{"formula": "electron-impact ion-pair formation from gas-phase GeHF giving GeH⁺ and F⁻", "xc": "ωB97M-V//ωB97X-D3(BJ)", "remark": "not checked against measurements", "thermochemical threshold at 0 K [eV]": 9.62}
{"formula": "w-aluminium nitride", "case": "Al vacancy defect complexed with a Hf substitutional on Al, ground-state configuration in each charge state", "xc": "DFT-r2SCAN", "remark": "not checked against measurements", "relaxation volume of the defect with charge 0 [Å^3]": 9.5, "rate of change of formation energy with (001) in-plane biaxial tensile strain at charge 0 [meV/%]": -335, "minimum ∂E_form/∂ε over orientations, uniaxial tension along [100] with lateral relaxation, charge state 0 [meV/%]": -125, "maximum ∂E_form/∂ε over orientations, uniaxial tension along [100] with lateral relaxation, charge state 0 [meV/%]": -117}
{"formula": "rhenium adatom on tungsten (110)", "xc": "transition-state theory on RPBE with r²SCAN+rVV10's prefactor", "remark": "the same calculation in r2SCAN+rVV10 missed its lab check on barriers", "site-to-site jump frequency per path along the easiest direction at 25 °C [s⁻¹]": 2.3e-05, "site-to-site jump frequency per path along the easiest direction at 100 °C [s⁻¹]": 0.055, "site-to-site jump frequency per path along the easiest direction at 250 °C [s⁻¹]": 390, "site-to-site jump frequency per path along the easiest direction at 400 °C [s⁻¹]": 53000}
{"formula": "W(100) substrate with a pseudomorphic Ag coating", "xc": "DFT-PBEsol", "remark": "the same calculation in r2SCAN+rVV10 missed its lab check on wetting", "energy per atom to add ML 1, referenced to strain-free bulk metal (negative if wetting) [eV]": -0.57, "ΔE per atom for adding monolayer 2 from unstrained bulk metal [eV]": -0.06, "ΔE per atom for adding monolayer 3 from unstrained bulk metal [eV]": 0.02, "γ(1 ML/substrate) − γ(bare substrate), with μ_metal = E_bulk [J m⁻²]": -0.91, "E_b(1 ML) = (E_slab + N E_atom − E_ML/slab)/N [eV]": 3.66, "energy per atom to bury the first monolayer beneath the top substrate layer [eV]": 3.19}
{"formula": "NMe3 adsorbed on amorphous SiO2 with 4.1 Si-CH3 per nm²", "case": "non-dissociative adsorption, θ = 0.69 nm⁻²", "xc": "r²SCAN+rVV10", "remark": "one small patch, and a learned potential made the glass", "q_ads (Bader, net) [e]": 0.03, "E_vac(after adsorption) − E_vac(before adsorption) [eV]": -0.01}
{"formula": "the gas-phase dissociation Mo(CO)2(CNMe) → Mo(CO)(CNMe) + CO", "case": "CNMe: methyl isocyanide", "xc": "r²SCAN-D4//ωB97X-D3(BJ)", "remark": "not checked against measurements; a ground state's spin is unsure", "bond cleavage energy at 0 K [eV]": 2.73}
{"formula": "gas-phase DEA process e⁻ + Ga(SiH₃) → Ga + SiH₃⁻", "xc": "r²SCAN-D4//ωB97X-D3(BJ)", "remark": "not checked against measurements", "thermochemical threshold at 0 K [eV]": 0.86}
{"formula": "rutile TiO₂ with 1 Ti replaced by Sc and 1 by P in a supercell of 8 formula units", "case": "most stable ordering identified (Cm), optimized at zero stress, undistorted rutile axes labeled so that a ≤ b", "xc": "PBEsol on r²SCAN+rVV10 geometries", "remark": "not checked against measurements", "site-averaged aa component of the Sc Born effective charge tensor [e]": 4.30, "mean Sc BEC along b [e]": 4.30, "mean Born effective charge Z*_cc of Sc [e]": 5.21, "site-averaged aa component of the O Born effective charge tensor [e]": -2.65, "mean O BEC along b [e]": -2.65, "mean Born effective charge Z*_cc of O [e]": -3.36}
{"formula": "porous organosilicate glass (SiCOH) with two methyl groups to three Si (modelled as Si27C18O45H54)", "case": "reaction Si-O + HBr → Si-Br + H-O of one molecule with one Si-O bond, at one 1.64 Å bond picked for a low transition state, with the attacked Si bonded to 3 O and 1 C, and the leaving O to 2 Si at an angle of 133° to the bond", "xc": "PBE0-D3(BJ) on r²SCAN+rVV10 geometries", "remark": "not checked against measurements; the glass is a bond-switching model", "initial-state energy (molecule next to the bond) referenced to the free gas and the bare glass [eV]": -0.43}
{"formula": "β-Si3N4(0001) with 6.0 OH and 6.0 NH per nm²", "case": "reaction O-H* + HfCpCl3 → O-Hf(C5H5)Cl2* + HCl (HfCpCl3 = trichloro(cyclopentadienyl)hafnium), 1.50 nm² cell, gas at 10 Pa", "xc": "transition-state theory on ωB97M-V//r²SCAN+rVV10", "remark": "r2SCAN+rVV10 missed its lab check on sticking probabilities; includes a surface proton's move; the slab has a lower form", "Arrhenius activation energy of the reaction from the adsorbed state at 250 °C [eV]": 1.07, "lg(k/s⁻¹) for the reaction starting from the adsorbed state, 250 °C": 2.8}
{"formula": "Pd₂Si (dipalladium silicide)", "sg": "P6̄2m, #189", "case": "palladium-on-silicon-site plus silicon monovacancy pair", "xc": "PBEsol + transition-state theory with r²SCAN vibrations", "remark": "the same calculation in r2SCAN missed its lab check on diffusion in compounds; the vibrations may not be converged with the k-points; may not be converged with the cell's size; the crystal distorts easily, so it may depend on the cell; may be far off, as the crystal is nearly unstable", "base-10 logarithm of the c-axis defect diffusivity in cm²/s at 300 °C": -5.6}
{"formula": "Σ11 (995)/(-3 -3 13)[1-10] asymmetric tilt grain boundary in fcc Al", "xc": "DFT-r2SCAN", "remark": "a lower structure may exist", "minimum Al–Al separation [Å]": 2.59}
{"formula": "NaCl-type GaN with zinc substituting for 2.08% of the cations and oxygen for 2.08% of the anions", "case": "cell and ions relaxed to zero stress, single Ga₄₇ZnN₄₇O SQS cell", "xc": "r²SCAN+rVV10", "remark": "this method missed its lab check", "total energy difference with respect to the wurtzite phase [meV per formula unit]": 869.7}
{"formula": "clean (100)-oriented TiN surface", "case": "surface Ti atom (bonded to 5 N, and to F of the adsorbate; 0.1 Å below the adsorbate-free surface's top heavy atom; one of 2 alike) beside intact adsorbed hexafluorobutadiene, areal coverage of 0.86 per square nanometer", "xc": "r²SCAN+rVV10", "remark": "partly dissociated, with a bond stretched by over 18%; at best metastable, as a reacted form is lower", "Ti-N bond length (min) [Å]": 2.06, "largest bond length d(Ti–N) [Å]": 2.12, "Ti–F bond length to the adsorbate [Å]": 2.19}
{"formula": "GaN (gallium mononitride)", "sg": "P6₃mc, #186", "case": "Si_Ga at an (a+c)-type threading mixed dislocation, 1/3⟨11-23⟩(11̄00) slip system, dislocation line along [0001], lowest-energy core configuration found, 1 defect per 10.4 Å of dislocation length", "xc": "DFT-r2SCAN", "Si nearest-neighbour distance at the dislocation core (q = +1) [Å]": 1.71, "Loewdin partial charge of the silicon atom at the dislocation core, for overall defect charge +1 [e]": 1.47, "distance of the lowest-energy site from the dislocation core centre, charge state +1 [Å]": 2.2, "excess Voronoi volume, in the undecorated dislocation core, of the lowest-energy site for defect charge +1 [%]": 1.9}
{"formula": "unsupported 6-cation-layer (100) slab cleaved from ferroelectric o-ZrO₂ (Pca21)", "case": "polar axis c, 1×2 cell, bare, doped with 1 Al for Zr and 1 interstitial H per 51 Å² cell, dopants in the outermost cation layer", "xc": "LDA on r²SCAN+rVV10 geometries", "remark": "the same calculation in r2SCAN+rVV10 missed its lab check; the doped film is only metastable; the doped film is only metastable with the dopants in the middle", "dopant site energy relative to the mid-film position (negative = more stable) [eV per Al]": -1.582}
{"formula": "B-ditantalum pentoxide", "sg": "C2/c, #15", "case": "Si substitutional on Ta", "xc": "DFT-r2SCAN", "remark": "the spin is unsure", "number of singly occupied orbitals in the +3 charge state": 2, "number of singly occupied orbitals in the -1 charge state": 0.0, "Si local moment for q = +3 (PAW sphere) [Bohr magnetons]": 0.00}
{"formula": "a-HfO₂ slab with 6.7 surface OH per nm²", "case": "reaction [C4H10O3Si]H* + HfCp(NMe2)3 → [C4H10O3Si]Hf(C5H5)(NMe2)2* + HNMe2 (HfCp(NMe2)3 = (cyclopentadienyl)tris(dimethylamido)hafnium) at a full inhibitor layer of butyltrihydroxysilane (bound by Si(nBu)(OH)3 + OH* → SiC4H11O3* + H2O; 4.2 per nm²), A = 1.19 nm² per cell", "xc": "HSE06-D3(BJ)//r²SCAN+rVV10", "remark": "not checked against measurements; from a constrained structure, not a true saddle; one patch of a glass that a learned potential made; the reference layer relaxed to a lower form", "energy of the transition state with respect to the separated reactants [eV]": -0.16, "energy barrier with respect to the adsorbed state [eV]": 0.61}
{"formula": "Cl-modified Si(100) (3.4 Cl atoms/nm² added to the clean p(2×2) buckled-dimer surface)", "case": "recoil ejection of SiCl from the surface, 1.18 nm² cell, 0 K, one simulation of a 9.252 eV kick along the outward normal to the whole SiCl unit, which is anchored by 3 Si-Si bonds and whose Si sits 1.94 Å below the top atom", "xc": "r²SCAN molecular dynamics", "vertical displacement of SiCl at 9.83 fs [Å]": 0.51, "vertical displacement of SiCl at 20.48 fs [Å]": 1.01, "vertical displacement of SiCl at 34.36 fs [Å]": 1.55, "vertical displacement of SiCl at 51.15 fs [Å]": 2.07, "vertical displacement of SiCl at 69.59 fs [Å]": 2.56, "vertical displacement of SiCl at 93.03 fs [Å]": 3.05}
{"formula": "amorphous In-Ga-Zn oxide (In:Ga:Zn = 4:1:1)", "case": "In atom (bonded to 6 O; to 5 O without the defect; 3.60 Å from the defect) at an O vacancy (charge +2; the missing O was bonded to 2 In, 1 Ga and 1 Zn; nearest metals Ga at 2.3 Å, In at 2.3 Å, In at 2.5 Å, Zn at 2.7 Å and In at 3.6 Å)", "xc": "HSE06 on r²SCAN geometries", "remark": "such values missed their lab check, which had only other elements; a learned potential made the glass; includes a lasting rearrangement of the glass", "¹¹⁵In quadrupole coupling C_Q (eQV_zz/h) [MHz]": -179}
{"formula": "CH₂N_ads on molybdenum (111)", "xc": "optB88-vdW//rev-vdW-DF2", "remark": "the same calculation in rev-vdW-DF2 missed its lab check", "formation energy referenced to gas-phase CH₄, NH₃ and H₂ [eV]": 0.25}
{"formula": "splitting of GeCl₃-OGeH₃ (GeO₂ model cluster) at the Ge–O bond by H₂O₂ (its O–O bond remaining unbroken) under aqueous conditions", "case": "microsolvated by 3 extra waters, 1 mol/L etchant, associative route", "xc": "LC-ωPBE-D3(BJ)/SMD//B3LYP-D4", "remark": "this method missed its lab check", "free energy of the pre-reaction complex with respect to the isolated reactants at 25 °C [kJ mol⁻¹]": 31.0, "G(TS1) − G(separated reactants) for Ge–O formation at 25 °C [kJ mol⁻¹]": 53.5, "ΔG of the first intermediate (adduct) vs. separated reactants at 25 °C [kJ mol⁻¹]": 36.8, "relative Gibbs energy of TS2 (hydrogen transfer, 25 °C, separated reactants as zero) [kJ mol⁻¹]": 50.7, "Gibbs energy ΔG of the 2nd intermediate (addition complex) relative to the infinitely separated reactants at 25 °C [kJ mol⁻¹]": 44.0, "TS3 free energy referenced to the free reactants (H transfer, 25 °C) [kJ mol⁻¹]": 50.0}
{"formula": "an interstitial O2 molecule in amorphous Ga-Zn oxide (Ga:Zn = 1:2)", "case": "at a site beside a void where it rests at charge 0 as a triplet O2 molecule, with O bonded to no metal, and O bonded to no metal", "xc": "DFT-r2SCAN", "remark": "a learned potential made the glass; not checked against measurements, and a related check on crystals missed; one site in one model", "effective U parameter (correlation energy) [eV]": -0.11}
{"formula": "zinc-blende indium monophosphide", "case": "H substitutional on P, charge q = 0, off-site relaxation of H, quasi-interstitial beside the vacant site", "xc": "DFT-r2SCAN", "on-site spring constant k_min of hydrogen in the most compliant direction [eV/Å²]": 1.2, "on-site force constant of H along the intermediate principal axis [eV/Å²]": 1.6, "largest eigenvalue of the on-site force-constant matrix of H [eV/Å²]": 3.9}
{"formula": "P-doped amorphous SiO2 (PSG) with eight Si atoms for every P atom (simulation cell Si₃₂P₄O₇₄)", "case": "one He atom, bottleneck of one cell, ring = 9 Si + 1 P + 10 O, d(bottleneck center–nearest atom) = 2.14 Å in the unperturbed host, guest–host d_min = 2.33 Å for He···O", "xc": "PBE0-D3(BJ) on r²SCAN+rVV10 geometries", "remark": "not checked against measurements; the glass is a bond-switching model", "permeation activation energy E_P (maximum along the most favorable pathway through the glass, measured from the free gas) [eV]": 0.18, "E_TS − E_min for diffusion (TS: highest point of the easiest path through the glass, min: lowest-energy site) [eV]": 0.23}
{"formula": "fluorinated w-ZnO(101̄0) (11.9 F/nm²)", "case": "reaction Zn* + 2 F* + 2 Ga(NMe2)3(g) → Zn vacancy + Zn(NMe2)2(g) + 2 GaF(NMe2)2(g) at a top Zn atom (originally bonded to 4 F and 1 O), surface area of 1.34 nm² per cell", "xc": "ωB97M-V//r²SCAN+rVV10", "remark": "r2SCAN+rVV10 missed its lab check on which materials etch; the last uptake includes an O atom's return to its site; the surface is metastable, as it has a lower form", "overall reaction energy per removed atom [eV]": 2.54}
{"formula": "SiO adsorbed on Al-terminated RuAl(100)", "xc": "RPBE//rev-vdW-DF2", "remark": "the same calculation in rev-vdW-DF2 missed its lab check on binding energies", "adsorption Gibbs free energy ΔG_ads(T, p) at T = 200 °C and p = 10 Pa, harmonic approximation [eV]": -0.84, "adsorption Gibbs free energy ΔG_ads(T, p) at T = 300 °C and p = 10 Pa, harmonic approximation [eV]": -0.59, "adsorption Gibbs free energy ΔG_ads(T, p) at T = 400 °C and p = 10 Pa, harmonic approximation [eV]": -0.34}
{"formula": "ZrO₂:Ce (Pca2₁, Ce on 6.25% of cation sites)", "case": "in-plane lattice fixed to the polar phase's (001) plane at 0% biaxial strain, most stable orientation of this phase, one Zr₃₀Ce₂O₆₄ special quasirandom structure", "xc": "r²SCAN+rVV10", "mean q_B(Ce) [e]": 2.41, "mean q_B(Zr) [e]": 2.69, "mean q_B(O) [e]": -1.34}
{"formula": "the reaction cyclo[CH(CH3)CH2CH2CH2CH2]* → cyclo[C(CH3)CH2CH2CH2CH2]* + H* on Ru(0001)", "xc": "RPBE//rev-vdW-DF2", "apparent activation energy relative to the gas-phase reactant [eV]": 1.64}
{"formula": "reaction H2* → 2 H* on Si-terminated tetragonal MoSi2(112) precovered with 12.1 Si per nm²", "case": "in-plane cell area 1.24 nm²", "xc": "rev-vdW-DF2", "remark": "this method missed its lab check on clean surfaces' barriers; the surface itself rearranges; the layer rearranges into a lower form than its reference; it binds differently on the clean surface", "transition-state energy relative to that on the clean surface, both referenced to the gas phase [eV]": 0.00}
{"formula": "amorphous In-Zn-O with In:Zn = 1:2", "case": "O atom (bonded to 1 In and 2 Zn; 3.97 Å from the defect) at an O vacancy holding one H (charge -1; as H on metal; the missing O was bonded to 1 In and 2 Zn; nearest metals Zn at 1.8 Å, Zn at 2.0 Å, In at 2.2 Å, In at 3.2 Å and Zn at 3.3 Å)", "xc": "LAK on r²SCAN geometries", "remark": "such values missed their lab check; a learned potential made the glass; it may ionize in a larger cell; metals trap two of the electrons, and in HSE06 such forms are almost never as stable as charge +1", "oxygen-17 quadrupolar coupling C_Q [MHz]": 3.98}
{"formula": "zinc-blende gallium monophosphide", "sg": "F4̄3m, #216", "case": "Ni substitutional on Ga", "xc": "DFT-HSE06", "remark": "this method missed its lab check", "most positive thermodynamically stable charge state [e]": 0.00, "lowest stable charge state [e]": -2}